Simulation summary

Zr10AlPb6Sn (P-31m)
functional: r2SCAN
density of states N(E) averaged over approximately E_F ± 0.4 eV: 0.571 states/eV per atom

zinc-blende CdTe, -1% uniaxial strain along [111]
functional: GW (G0W0@PBE)
theoretical energy gap: 1.4 eV
experimental value: unstrained CdTe (F-43m): band gap = 1.45 eV (298 K)

GeSi7 (Pm, monoclinic), +1.2% uniaxial strain along [001]
functional: r2SCAN
unit-cell edge length a: 6.354 Å
cell parameter along the b axis: 3.838 Å
unit cell dimension c: 6.741 Å
volumetric mass density: 2.719 g/cm³
mean nearest-neighbor separation: 2.362 Å
minimum first-shell distance around Ge: 2.386 Å

Al2In (Immm, orthorhombic)
functional: PET-MAD-S 1.6 (machine-learned potential)
G_H: 12.45 GPa
VRH Young's modulus: 35.00 GPa
ν_H: 0.406
longitudinal sound velocity v_l (polycrystalline): 4.021 km/s
polycrystalline transverse sound velocity: 1.603 km/s
elastic-constant Debye temperature T_D: 201.6 K

H2NaO2Rb (Pm, monoclinic)
functional: MACE-MPA-0 (machine-learned potential)
cell volume per atom: 18 Å³/atom

AlGa5N6 (P3m1, trigonal), -2.4% biaxial strain in the (10-10) plane
functional: r2SCAN
cell volume per atom: 11 Å³/atom

Mg3O4Zn (C2/m, monoclinic), C2/m order with 46% unlike pairs
functional: rigid-ion Morse (force field)
cell volume per atom: 9 Å³/atom

calcite-type BCrO3
functional: PET-OMat-S (machine-learned potential)
min. optical phonon freq. at Γ (imag. as negative): 229.6 cm^-1

SeTeZn2 (Pm, monoclinic), -0.75% biaxial strain in the (001) plane
functional: Stillinger-Weber (force field)
strain energy: 1.275 meV/atom
average in-plane stress (σ_xx + σ_yy)/2 (tensile > 0): -1.076 GPa

Al2Pt (Fm-3m, cubic), on the lattice of PtIn2
functional: PBE
bulk modulus B: 29 GPa

BiCaK (P4/nmm, tetragonal)
functional: SevenNet-0 (machine-learned potential)
remark: without LO-TO splitting
top zone-centre optical mode: 164 cm^-1

CoDyGe2Y2 (Pnma, orthorhombic)
functional: PBE
remark: 4f levels left out
theoretical band gap on the k-point mesh, which may exceed the true gap (0 if below 0.1 eV): 0.00 eV

Ba2Ti2Se3Te3 (P-6m2), on the lattice of Ba2Zr2Se3Te3
functional: PBEsol
density of states N(E) averaged over approximately E_F ± 0.2 eV: 0.427 states/eV per atom

Ga3AlN4 (R-3m)
functional: MACE-MPA-0 (machine-learned potential)
remark: without LO-TO splitting
top zone-centre optical mode: 675 cm^-1

Fe2Mn (P-3m1, trigonal), +1.5% biaxial strain in the (10-10) plane
functional: PBE
density of states N(E) averaged over approximately E_F ± 0.2 eV: 1.228 states/eV per atom
⟨v_F⟩: 2.702 10⁵ m/s
spin polarization near the Fermi level: 54.03 %
maximum spin magnetic moment on a single atom: 2.118 μ_B
strain energy: 6.000 meV/atom
average in-plane stress (σ_xx + σ_yy)/2 (tensile > 0): 5.637 GPa

rock-salt OSr (Fm-3m, cubic)
functional: SevenNet-l3i5 (machine-learned potential)
E_form: -2.7 eV atom⁻¹
experimental value: formation enthalpy = -590.4 kJ/mol, or -3.06 eV/atom (298 K)

hexagonal close-packed La, started as hcp
functional: r2SCAN
density of states N(E) averaged over approximately E_F ± 0.2 eV: 1.911 states/eV per atom
⟨v_F⟩: 3.551 10⁵ m/s

Sn2SSe (Pmn21), +3% biaxial strain in the (010) plane, other dimensions held
functional: LDA
theoretical energy gap: 0.8 eV

As4Ga4PSb (Cm, monoclinic)
functional: PBEsol
remark: doubtful: the gap is so narrow that the bands may be inverted
conduction-band effective mass: 0.24 mₑ

LiNb2O6Rb (R32, rhombohedral)
functional: MACE-MPA-0 (machine-learned potential)
E_form: -2.5 eV atom⁻¹

Ge5Si3 (P3m1, trigonal), at 2 GPa
functional: Tersoff (force field)
remark: without LO-TO splitting
top zone-centre optical mode: 516 cm^-1

LuO4Ta (P2_1, monoclinic)
functional: PBE
conduction-band effective mass: 1.77 mₑ

Fe2Co3Pt3 (P-4m2)
functional: LAK
theoretical energy gap: 0.0 eV

Pb2CdSeTe2 (I4mm), +1% biaxial strain in the (001) plane
functional: r2SCAN
cell volume per atom: 31 Å³/atom